First-principles data

Within HSE06 ΔSCF on r2SCAN+rVV10 geometries, a surface Hf atom (bonded to 5 O and N, and to O of the adsorbate; 1.2 Å below the adsorbate-free surface's top heavy atom) beside reacted CoCp(CO)2 (turned into C7H7CoNO2 (with NH2 from the slab, on Hf)) on amino-functionalized (001) facet of monoclinic-phase HfO<sub>2</sub>, carrying 3.8 NH<sub>2</sub> bridges and 3.8 OH bridges per nm² (adsorption density 0.95 nm⁻²) (remark: its lab check passed, but had no case like this; the surface is metastable, as it has a lower form; its calibration, in a metal, may not carry over; other products may be lower; less sure, as electrons probably drifted into a level that the hole pulls down; less sure for a transition metal in a compound) is found to have an E<sub>B</sub>(Hf 4f7/2) (adsorbate-free surface E<sub>vac</sub> = 0, calibrated to one experimental line) of 20.66 eV.